First-principles data

With DFT-r2SCAN, we obtain for trigonal AuCuSn2 (P3m1, trigonal) (+2% axial strain in the [0001] direction) an a-axis lattice constant of 4.233 angstrom, a cell parameter along the c axis of 16.19 angstrom, a D_calc of 9.873 g cm⁻³, an average nearest-neighbour interatomic distance of 2.687 angstrom, a shortest Sn–X distance (X in the first shell) of 2.732 angstrom and a maximum distance from Sn to its first-shell neighbors of 2.856 angstrom.
With DFT (LDA), we obtain for KTlTeCl6 (P42/mmc) (at 3 GPa) an a-axis lattice constant of 6.707 angstrom, a cell parameter along the c axis of 9.483 angstrom, a D_calc of 4.545 g cm⁻³ and an average nearest-neighbour interatomic distance of 2.682 angstrom.